DFT results

Crystal, System, Theory, Remark, A(¹¹B) principal value (smallest in magnitude) [MHz], Boron-11 HFC principal value (second largest in magnitude) [MHz], Largest-magnitude principal value of A(¹¹B) [MHz], Part of the ¹¹B hyperfine constant a_iso due to core-electron spin polarization [MHz]
hexagonal BN, "vacancy–oxygen complex (V(B)–O(N)), at the measured lattice, charge -1, spin 1/2, about C2v symmetry, nucleus: B with 3 N at 1.40 to 1.49 Å, 1.4 Å from the atom with the most spin, mean of 2 alike", hybrid DFT (HSE06), in a test radical the isotropic part was over 25% off the all-electron value, 2.71, 5.25, 19.7, 0.05